Formula; Symmetry; Theory; Result
orthorhombic MoO3; Pna2_1; r2SCAN; "averaged Mo self-IFC 745 N/m; averaged O self-IFC 266 N/m"
GdCu2O4; C2/c; r2SCAN and HSE06; static relative permittivity 12.5
tetragonal TaTiNiO6; P4_2nm; r2SCAN+U and HSE06; "maximum longitudinal piezoelectric stress coefficient 0.13 C/m2; max. longitudinal piezo coefficient d 0.6 pC/N; maximum shear piezoelectric coefficient d 1.4 pC/N; magnitude of dh 0.2 pC/N; maximum longitudinal piezoelectric voltage coefficient g33* 1.9 mV m/N; max. thickness-mode k² 0.0 %"
monoclinic VYF7; P2_1/c; r2SCAN+U; "root-mean-square displacement of Y along one axis at 0 K 0.036 Å; root-mean-square displacement of V along one axis at 0 K 0.038 Å; root-mean-square displacement of F along one axis at 0 K 0.066 Å"